Relaxed structures from a DFT study of B at the coincidence interface of Ir(111) with β-Si3N4(0001)

They can include metastable forms and reference structures, such as a clean host or a free molecule. Learned potentials proposed many of the starting structures, and made any amorphous part.

A periodic cell (Ir125N96Si72), relaxed in r2SCAN with the first 67 atoms held:
293
Lattice="13.5935 0 0 -6.7967 11.7723 0 -0.6622 -0.2067 22.9038" pbc="T T T"
Ir -0.175 1.789 1.442
Ir 5.171 1.795 1.435
Ir 10.735 1.868 1.389
Ir 0.954 4.197 1.37
Ir -2.969 6.338 1.383
Ir -3.002 11.196 1.44
Ir -0.253 11.193 1.434
Ir 9.219 4.051 1.47
Ir 7.773 6.46 1.53
Ir -0.32 6.565 1.455
Ir 2.485 6.605 1.521
Ir 5.256 11.116 1.526
Ir -1.621 4.132 1.635
Ir 3.691 4.161 1.587
Ir 6.486 4.155 1.584
Ir -4.312 8.729 1.578
Ir 1.13 8.877 1.57
Ir 3.842 8.855 1.643
Ir -5.702 11.151 1.582
Ir 2.544 11.29 1.57
Ir 2.469 1.737 1.694
Ir 7.839 1.787 1.68
Ir 5.148 6.513 1.658
Ir 6.515 8.815 1.656
Ir -1.596 8.893 1.679
Si 2.797 -0.15 20.997
N 4.523 0.003 20.964
N 11.264 1.145 21
N 2.027 1.412 20.97
N 6.979 1.462 20.963
Si 5.244 1.575 20.997
N 0.154 5.288 21.009
N 8.917 5.367 21.014
N -2.249 8.92 20.965
N 1.953 9.21 21.017
N 6.962 9.413 21.047
Si -1.275 10.36 20.984
Si -1.239 2.528 21.108
Si 9.57 3.732 21.108
N 4.636 4.958 21.062
Si -1.589 5.54 21.111
Si 5.614 6.447 21.135
Si 2.742 7.613 21.112
Si 5.185 9.518 21.121
N -2.284 3.933 21.216
N 4.514 7.858 21.194
N 8.872 -0.081 22.366
Si 10.645 0.282 22.378
Si 7.887 1.444 22.43
Si 1.595 2.211 22.436
N 4.719 2.359 22.413
N 2.426 3.825 22.381
Si 4.23 4.003 22.446
Si 1.222 5.179 22.379
Si 8.481 6.345 22.387
N 6.786 6.453 22.375
N 2.162 6.594 22.355
N -4.546 8.063 22.375
Si -2.733 8.147 22.429
Si -5.604 9.538 22.435
Si 1.342 10.043 22.408
N -0.333 10.408 22.403
N 4.593 10.528 22.363
N -4.419 10.777 22.409
N -0.151 2.511 22.5
N 9.013 2.805 22.5
N -2.12 6.487 22.5
Ir 11.973 1.012 3.642
Ir 1.064 5.687 3.638
Ir 9.267 5.679 3.648
Ir 5.137 3.334 3.75
Ir 1.089 10.429 3.746
Ir 1.08 0.974 3.813
Ir 3.851 0.96 3.751
Ir 6.489 0.959 3.752
Ir 9.25 1.011 3.829
Ir -0.271 3.332 3.792
Ir 2.42 3.334 3.832
Ir 10.607 3.343 3.799
Ir 7.889 3.357 3.787
Ir -1.623 5.692 3.801
Ir 3.764 5.703 3.785
Ir 6.517 5.676 3.788
Ir -2.975 8.024 3.812
Ir -0.261 8.042 3.787
Ir 7.897 8.02 3.768
Ir 2.421 8.067 3.777
Ir 5.157 8.055 3.825
Ir -4.337 10.382 3.752
Ir 3.825 10.441 3.772
Ir 6.538 10.415 3.8
Ir -1.633 10.454 3.759
Ir -4.378 7.249 5.948
Ir -0.295 0.187 6.011
Ir 2.434 0.188 6.012
Ir 5.154 0.192 6.023
Ir 7.866 0.193 5.971
Ir 10.606 0.182 5.999
Ir -1.646 2.52 5.969
Ir 1.066 2.541 6.006
Ir 3.797 2.541 5.987
Ir 6.526 2.545 5.977
Ir 9.243 2.568 6.001
Ir -3.009 4.909 5.969
Ir -0.256 4.895 5.975
Ir 2.434 4.92 5.969
Ir 5.135 4.888 5.974
Ir 7.87 4.921 5.983
Ir -1.626 7.24 5.98
Ir 1.103 7.262 6.002
Ir 3.778 7.268 6.01
Ir 6.506 7.252 6.012
Ir -5.716 9.613 5.97
Ir -3.008 9.607 5.978
Ir -0.285 9.616 5.997
Ir 2.43 9.624 5.979
Ir 5.16 9.616 6.027
Ir -1.633 4.113 8.139
Ir -0.296 1.732 8.24
Ir 2.441 1.74 8.23
Ir 5.174 1.757 8.18
Ir 7.883 1.757 8.177
Ir 10.615 1.767 8.215
Ir 1.079 4.126 8.199
Ir 3.783 4.119 8.197
Ir 6.514 4.114 8.183
Ir 9.231 4.123 8.213
Ir 5.128 6.447 8.188
Ir -3.077 6.481 8.172
Ir -0.263 6.476 8.179
Ir 7.871 6.496 8.246
Ir -4.385 8.811 8.207
Ir -1.658 8.803 8.155
Ir 1.045 8.803 8.208
Ir 3.76 8.814 8.195
Ir 6.488 8.826 8.219
Ir -5.743 11.188 8.236
Ir -2.99 11.151 8.184
Ir 2.426 11.172 8.173
Ir 5.134 11.145 8.327
Ir -0.299 11.151 8.275
Ir 2.395 6.469 8.361
Ir -1.696 5.732 10.217
Ir 3.884 0.917 10.348
Ir 9.256 0.972 10.329
Ir 2.436 3.312 10.343
Ir 5.054 7.981 10.334
Ir 6.655 0.975 10.431
Ir -0.261 3.24 10.395
Ir 5.194 3.29 10.427
Ir 7.907 3.316 10.421
Ir 10.65 3.373 10.42
Ir 6.511 5.672 10.386
Ir -3.058 8.04 10.427
Ir -0.385 7.992 10.431
Ir -4.348 10.431 10.383
Ir 1.134 10.359 10.408
Ir 11.873 0.916 10.471
Ir 1.134 1.027 10.487
Ir 3.786 5.55 10.494
Ir 9.178 5.758 10.482
Ir 7.809 8.083 10.466
Ir 6.552 10.4 10.503
Ir 0.956 5.595 10.565
Ir -1.609 10.244 10.604
Ir 2.282 7.976 10.684
Ir 3.758 10.337 10.674
N -2 8.614 12.021
N 2.195 9.639 12.005
Si 5.173 2.111 12.425
Si 9.359 3.757 12.427
N 7.033 9.334 12.358
Si 5.267 9.546 12.44
Si -4.14 11.63 12.428
N 4.315 0.513 12.477
N 11.627 1.082 12.503
N 1.677 1.266 12.488
Si -1.151 2.574 12.491
N -2.398 3.84 12.506
N 0.185 5.402 12.515
N 9.008 5.418 12.512
Si -1.534 5.467 12.465
Si 5.822 6.345 12.477
Si 3.256 6.931 12.517
N 4.804 7.85 12.472
Si -0.877 11.376 12.475
N 6.718 1.208 12.63
N 4.286 5.447 12.672
N 9.122 0.073 13.69
N -4.448 7.929 13.709
Si -2.669 8.049 13.655
Si 1.633 10.227 13.671
Si 10.908 0.238 13.783
Si 8.004 1.425 13.842
Si 1.483 2.33 13.813
N 2.237 3.942 13.786
Si 8.459 6.306 13.844
N -2.038 6.422 13.839
Si -5.509 9.333 13.768
N -0.141 10.456 13.772
N -0.216 2.648 13.95
N 8.933 2.897 13.873
Si 3.932 4.277 13.935
Si 1.184 5.361 13.87
N 2.265 6.771 13.918
N 4.783 10.381 13.88
N -4.464 10.723 13.871
N 4.816 2.785 13.954
N 6.695 6.39 13.952
N -2.183 8.914 15.148
N 4.575 0.075 15.183
N 2.047 9.33 15.16
N 7.061 9.326 15.233
Si -1.18 10.378 15.197
Si 2.796 -0.131 15.268
N 11.349 1.078 15.275
N 2.038 1.476 15.265
N 7.031 1.473 15.3
Si 5.278 1.724 15.289
Si -1.238 2.54 15.327
Si 9.535 3.777 15.295
N -2.295 3.958 15.277
N 0.208 5.415 15.319
N 8.877 5.413 15.308
Si -1.556 5.577 15.296
Si 5.609 6.461 15.339
Si 2.777 7.707 15.278
N 4.555 7.889 15.252
Si 5.295 9.504 15.287
N 4.504 5.084 15.375
Si -2.743 8.076 16.633
Si 1.553 10.179 16.647
N 9.073 0.026 16.674
Si 10.841 0.211 16.7
Si 8.03 1.464 16.72
Si 1.543 2.343 16.709
N 4.778 2.552 16.737
N 9.047 2.918 16.741
N 2.264 3.972 16.727
Si 1.218 5.414 16.731
Si 8.362 6.269 16.732
N -2.029 6.454 16.725
N 2.243 6.871 16.726
N -4.51 7.893 16.674
Si -5.557 9.323 16.691
N -0.215 10.336 16.659
N 4.788 10.367 16.723
N -4.518 10.769 16.696
N -0.231 2.511 16.758
Si 4.028 4.169 16.77
N 6.591 6.441 16.776
Si 2.768 -0.158 18.141
N 4.537 0.028 18.106
N 2.021 1.463 18.143
N 7.029 1.474 18.147
N -2.248 8.909 18.099
N 2.029 9.31 18.113
N 7.026 9.335 18.14
Si -1.215 10.358 18.105
N 11.337 1.062 18.15
Si 5.255 1.65 18.152
Si -1.228 2.512 18.194
Si 9.561 3.77 18.188
N -2.268 3.953 18.203
N 4.547 5.004 18.209
N 0.219 5.417 18.163
N 8.827 5.386 18.168
Si -1.549 5.58 18.179
Si 5.582 6.45 18.212
Si 2.765 7.692 18.177
N 4.532 7.878 18.194
Si 5.253 9.498 18.176
N 9.06 0.009 19.615
Si 10.826 0.201 19.582
Si 8.023 1.456 19.58
Si 1.527 2.326 19.584
N -0.246 2.491 19.64
N 4.753 2.505 19.586
N 9.05 2.909 19.628
N 2.259 3.952 19.642
Si 4.042 4.128 19.629
Si 1.205 5.388 19.598
Si 8.334 6.243 19.604
N -2.037 6.428 19.627
N 6.574 6.443 19.641
N 2.257 6.816 19.605
N -4.548 7.873 19.618
Si -2.773 8.048 19.552
Si -5.597 9.323 19.599
Si 1.527 10.15 19.571
N -0.233 10.336 19.552
N 4.743 10.354 19.61
N -4.543 10.748 19.569
